Computed values

PtSn₃S₈ (P3̄m1, no. 164) | r2SCAN+D3(BJ)-ATM+SOC | effective mass of electrons 1.35 mₑ